DFT results

Q: What does DFT-PBE give for InAl₂GaO₆ (R3, #146)?
A: The V/N is 10.0 Å3/atom.

In experiments on ZrO2 (monoclinic, P21/c), the mean surface energy is 2.9 J/m² (surface enthalpy, hydrated surface, averaged over facets, calorimetry on nanoparticles).
Task: estimate the PET-OMat-S (machine-learned potential) result for the (010) surface of monoclinic ZrO2 (P21/c) (10.5 Å film).
Answer: specific surface energy 2.19 J m⁻²

Task: estimate the r2SCAN+rVV10 result for the Hᵢ× defect in MnS (manganese sulfide) (R3̄m, #166) (28-atom supercell).
Answer: M_tot per cell 1 μ_B and max. atomic spin moment m_s 4.293 μ_B

Q: What does DFT-PBEsol give for NaLiBa₆N₂ (P6̄m2, #187)?
A: The E_f is -0.31 eV atom⁻¹.

Q: What does DFT-PBE give for the (11-20) surface of GaAlP2 (P3m1) (7.8 Å film)?
A: The electron affinity χ is 3.92 eV.

Q: What does vdW-DF2 give for the (10-10) surface of MnSb (P63/mmc) (3.4 Å film)?
A: The theoretical band gap E_g is 0.00 eV.

Task: estimate the MACE-MPA-0 (machine-learned potential) result for the V_B× defect (3-fold site) in B₂NP (P3m1, #156) (relative to the pure elements, supercell of 36 atoms).
Answer: formation enthalpy 0.65 eV

Q: What does DFT-PBE give for face-centered cubic ruthenium?
A: The density of states within about 0.2 eV of the Fermi energy is 1.113 states/eV per atom and the average Fermi velocity is 6.670 10⁵ m/s.

Task: estimate the DFT-PBE result for the (0001) hexagonal close-packed potassium surface (film thickness 11.7 Å) (remark: doubtful).
Answer: average nearest-neighbor distance 4.668 Å and shortest interatomic distance 4.668 Å

Task: estimate the DFT-r2SCAN result for a slab model of the (110) surface of LiAl (lithium aluminide) (around 11 Å in thickness).
Answer: theoretical band gap E_g 0.00 eV

Task: estimate the WC result for a freestanding sheet of WSSe (R3m, #160) (N = 2 layers) (remark: doubtful).
Answer: electron affinity χ 3.40 eV

In the lab, Al2O3 (phase not stated) shows a mean surface energy of 0.9 J/m².
Task: estimate the DFT-PBEsol result for the (0 0 1) θ-alumina surface (C2/m, #12) (film thickness 10.9 Å).
Answer: specific surface energy 1.66 J m⁻²

Task: estimate the DFT-PBE result for a (1 0 0) slab of NbAs (niobium arsenide) (I4₁md, #109) (film thickness 6.9 Å).
Answer: specific surface energy 2.13 J m⁻²

Q: What does rVV10 give for a freestanding sheet of Ta₃NbS₈ (P3̄m1, #164) (1L)?
A: The E_f is -1.05 eV atom⁻¹.

Task: estimate the DFT-PBEsol result for the (0 1 0) B₂NAs surface (Cm, #8) (film thickness 8.4 Å).
Answer: electron affinity χ 4.32 eV

Q: What does PET-OMat-S (machine-learned potential) give for TaNb₃AsP₃ (Cm, #8)?
A: The polycrystalline shear wave velocity is 3.597 km s⁻¹ and the Debye temperature (elastic) is 467.6 K.